DFT results

(100) GaScO₃ surface (C2/m), 6.3 Å film by GGA-PBE => CBM depth below vacuum 3.0 eV
Al₂PAs (R3m) by PET-OMat-S (machine-learned potential) => volume per atom 22 Å³/atom
ZrTi2C3 (P-3m1), (10-10) surface, 5.5 Å film by GGA-PBE => average nearest-neighbour interatomic distance 2.019 Å, slab thickness between the outermost nuclei 4.206 Å, minimum nearest-neighbour distance 1.985 Å
(112̄0) GeC surface (R3̄m), 9.8 Å film by CHGNet 0.3.0 (machine-learned potential) => surface energy per unit area 0.4 J/m^2